Simulation summary

When an isolated system of one neutral lutetium atom and one neutral lead atom (lowest electronic state found, relative to the separate atoms) is calculated with scalar-relativistic MP2 (remark: not checked against measurements; lacks spin-orbit coupling, which matters here), the interaction energy (2 Å apart) is 4.294 eV, the interaction energy (2.2 Å apart) is 0.849 eV, the interaction energy (2.4 Å apart) is -0.742 eV and the interaction energy (2.6 Å apart) is -1.738 eV.
We ran scalar-relativistic MP2 on an isolated pair of neutral Ta and Pb atoms (lowest electronic state found, relative to the separate atoms) (remark: not checked against measurements; lacks spin-orbit coupling, which matters here; less sure, as one determinant describes the pair poorly) and found that its interaction energy (1.6 Å apart) is 26.70 eV.
We ran scalar-relativistic CCSD(T) on an isolated system of one neutral lanthanum atom and one neutral lead atom (lowest electronic state found, relative to the separate atoms) (remark: not checked against measurements; lacks spin-orbit coupling, which matters here) and found that its interaction energy (1.2 Å apart) is 169.2 eV, its interaction energy (1.3 Å apart) is 115.8 eV, its interaction energy (1.4 Å apart) is 80.28 eV, its interaction energy (1.5 Å apart) is 55.96 eV, its interaction energy (1.6 Å apart) is 38.97 eV and its interaction energy (1.8 Å apart) is 18.13 eV.
We ran scalar-relativistic MP2 on an isolated system of one neutral osmium atom and one neutral mercury atom (lowest electronic state found, relative to the separate atoms) (remark: not checked against measurements; lacks spin-orbit coupling, which matters here) and found that its interaction energy (1.2 Å apart) is 139.1 eV, its interaction energy (1.3 Å apart) is 90.86 eV, its interaction energy (1.4 Å apart) is 59.72 eV, its interaction energy (1.5 Å apart) is 39.65 eV, its interaction energy (1.6 Å apart) is 26.65 eV and its interaction energy (1.8 Å apart) is 11.25 eV.
When an isolated system of one neutral lutetium atom and one neutral tantalum atom (lowest electronic state found, relative to the separate atoms) is calculated with scalar-relativistic LDA (remark: not checked against measurements), the interaction energy (0.9 Å apart) is 425.1 eV and the interaction energy (1 Å apart) is 249.9 eV.
We ran scalar-relativistic LDA on an isolated system of one neutral hafnium atom and one neutral thallium atom (lowest electronic state found, relative to the separate atoms) (remark: not checked against measurements) and found that its interaction energy (0.45 Å apart) is 7688.1 eV, its interaction energy (0.5 Å apart) is 5387.6 eV, its interaction energy (0.6 Å apart) is 2746.1 eV, its interaction energy (0.7 Å apart) is 1514.7 eV, its interaction energy (0.8 Å apart) is 873.6 eV and its interaction energy (0.9 Å apart) is 521.6 eV.